Computed values

crystal & space group & theory & result \\
\hline
Bi2MgCaCs2 & P-4m2 & r2SCAN+rVV10 shifted to the HSE06 gap & refractive index at 589 nm (across c) 3.54; refractive index at 589 nm (along c) 3.36 \\
Ga2GeTe & I-42d & HSE06 & computed least direct gap 1.13 eV; computed band gap with spin-orbit coupling 0.94 eV; computed least direct gap with spin-orbit coupling 0.94 eV \\
AuPd2 & C2/c & r2SCAN & log moment slope with log volume 1.22; hydrostatic bulk modulus 170 GPa \\
CrB-type HfAl & Cmcm & r2SCAN & states at the Fermi level 0.51 per eV per atom \\